First-principles data

With rev-vdW-DF2, we obtain for CH2CHCHC* + O* -> CHCHCHC* + OH* on Ru (10-11) (remark: a lower path, on which other bonds change too, may exist) a C-H bond length in the transition state (breaking bond) of 1.57 Å, a d(H–O) at the transition state for the incipient bond of 1.28 Å, a magnitude of the TS imaginary frequency with the slab atoms held fixed of 1597 cm-1, a net QTAIM charge on the adsorbate in the transition state of -1.56 e and a ZPE(TS) − ZPE(reactant state) of -0.14 eV.
Calculations on the dissociation of adsorbed CH3OH into adsorbed CH2OH and H on Mo(110) with 1.7 preadsorbed ethylbenzene molecules per nm² (1.75 nm² cell, PhEt: ethylbenzene) with rev-vdW-DF2 (remark: the search may have missed a lower arrangement of the layer) yield a C-H bond length in the transition state (breaking bond) of 1.45 Å, a magnitude of the TS imaginary frequency with the slab atoms held fixed of 1074 cm-1, a net QTAIM charge on the adsorbate in the transition state of -0.42 e and a ZPE(TS) − ZPE(reactant state) of -0.17 eV.